DFT results

formula; case; functional; remark; ¹⁷O quadrupole coupling constant (C_Q) [MHz]; asymmetry parameter η of the electric field gradient tensor
amorphous-phase InGaZnO4; "O atom (bonded to 1 In, 1 Ga and 2 Zn; 2.91 Å from the defect) at an O vacancy holding one H (charge -1; as H on metal; the missing O was bonded to 1 In and 3 Zn; nearest metals In at 1.4 Å, Zn at 2.2 Å, Zn at 2.4 Å, Zn at 3.0 Å and In at 3.2 Å)"; r²SCAN; "such values missed their lab check; a learned potential made the glass; metals trap two of the electrons, and in HSE06 such forms are almost never as stable as charge +1; includes a lasting rearrangement of the glass"; 3.16; 0.80